Within PET-MAD-S 1.6 (machine-learned potential), anti-CdI2-type Ti2O (P-3m1) (+4.5% [0001]/[1-100] shear strain) is found to have a strain energy of 8.669 meV/atom and a tangential stress of 4.829 GPa.
trigonal ZnHgCd4Te6 (P3m1) (under uniaxial strain of +2% in the [0001] direction) was studied in PBEsol, where its strain energy equals 2.346 meV/atom and its stress along the uniaxial loading direction (positive for tension) equals 1.206 GPa.
Within r²SCAN, UCo2Si2 (Fmmm) (+2% biaxial strain in the (001) plane) (remark: doubtful) is found to have a strain energy of 10.34 meV/atom and an average in-plane normal stress (+ tensile, − compressive) of 5.414 GPa.
CoPt3 (Pm-3m) (+2% biaxial strain in the (110) plane, other dimensions held) was studied in PBEsol (remark: doubtful), where its strain energy equals 18.21 meV/atom.
tetragonal Zr4Sr3BaO12 (P-42m) ((001)-plane biaxial strain: +1%, cell clamped out of plane) was studied in r²SCAN, where its strain energy equals 2.916 meV/atom and its average in-plane normal stress (+ tensile, − compressive) equals 3.309 GPa.
Within EAM (force field), monoclinic AgPd5 (C2/m) ((001) biaxial strain, ε = -1%) is found to have a strain energy of 2.598 meV/atom and an average in-plane normal stress (+ tensile, − compressive) of -2.862 GPa.
hexagonal K6AsBi (P-6m2) ((10-10) biaxial strain, ε = -0.5%) was studied in PBEsol, where its strain energy equals 0.170 meV/atom and its average in-plane normal stress (+ tensile, − compressive) equals -0.122 GPa.
Within SevenNet-0+D3(BJ) (machine-learned potential), rhombohedral Sc2CF2 (R-3m) (+0.75% [11-20]/[0001] shear strain) is found to have a strain energy of 0.117 meV/atom and a tangential stress of 0.384 GPa.